{"formula": "trigonal Ge4Sb2Te7", "case": "chlorine at the tellurium position (site 4 of 4), 1 in every 28 substituted", "xc": "r2SCAN+rVV10", "remark": "doubtful", "energy of substitution [eV]": -0.28}
{"formula": "Al8C3N4", "sg": "R-3m", "case": "arsenic at the aluminum position (next to 1 N), 1 in every 24 substituted", "xc": "rev-vdW-DF2", "remark": "doubtful: it includes the strain energy of another functional's geometry", "energy of substitution [eV]": 4.02}
{"formula": "V3As2", "sg": "P4/m", "case": "Ga substituting for As (8-fold site), 1 in 16", "xc": "SevenNet-0 (machine-learned potential)", "energy of substitution [eV]": 0.47}
{"formula": "TiTaAlC", "sg": "P-6m2", "case": "nitrogen at the carbon position, 1 in every 8 substituted", "xc": "r2SCAN+SOC", "remark": "doubtful: it includes the strain energy of another functional's geometry", "energy of substitution [eV]": -1.24}
{"formula": "Sc3GeTe2", "sg": "C2/c", "case": "nickel at the germanium position, 1 in every 6 substituted", "xc": "MACE-MPA-0 (machine-learned potential)", "energy of substitution [eV]": 1.69}
{"formula": "Ir6InAl", "sg": "P4/mmm", "case": "Au substituting for Ir (next to 4 In and 8 Ir), 1 in 24", "xc": "DFT-r2SCAN", "energy of substitution [eV]": 0.14}
{"formula": "Ti6CO2", "sg": "P-31m", "case": "boron at the oxygen position, 1 in every 6 substituted", "xc": "LAK", "remark": "doubtful: it includes the strain energy of another functional's geometry", "energy of substitution [eV]": 4.82}
{"formula": "NaPt3O4", "sg": "Pm-3n", "case": "manganese at the platinum position, 1 in every 12 substituted", "xc": "BEEF-vdW", "energy of substitution [eV]": -2.63}
{"formula": "Ca3LaPt8", "sg": "Cm", "case": "Y substituting for Ca (next to 4 Ca and 12 Pt), 1 in 9", "xc": "DFT-PBEsol", "energy of substitution [eV]": -0.64}
{"formula": "VW", "sg": "Pm-3m", "case": "zirconium at the vanadium position, 1 in every 16 substituted", "xc": "DFT-r2SCAN", "energy of substitution [eV]": 1.61}
{"formula": "YRhBC", "sg": "P4/nmm", "case": "oxygen at the carbon position, 1 in every 8 substituted", "xc": "r2SCAN+D3(BJ)-ATM", "energy of substitution [eV]": -5.72}
{"formula": "BeCdSe2", "sg": "I-42d", "case": "boron at the beryllium position, 1 in every 8 substituted", "xc": "DFT-HSE06", "remark": "doubtful: it includes the strain energy of another functional's geometry", "energy of substitution [eV]": 4.00}
{"formula": "Ba2UCuO6", "sg": "I4/m", "case": "sulfur at the oxygen position (4-fold site), 1 in every 18 substituted", "xc": "DFT-r2SCAN", "energy of substitution [eV]": 2.76}
{"formula": "TaPd", "sg": "P4/nmm", "case": "gold at the palladium position, 1 in every 16 substituted", "xc": "optPBE-vdW", "remark": "doubtful: it includes the strain energy of another functional's geometry", "energy of substitution [eV]": 0.56}
{"formula": "Sr2MgRh4As3", "sg": "C222", "case": "tin at the arsenic position (4-fold site), 1 in every 9 substituted", "xc": "DFT-HSE06", "energy of substitution [eV]": -0.13}
{"formula": "Ti2PtNiCu2Al2", "sg": "P-4m2", "case": "vanadium at the titanium position, 1 in every 8 substituted", "xc": "DFT-r2SCAN", "energy of substitution [eV]": 1.00}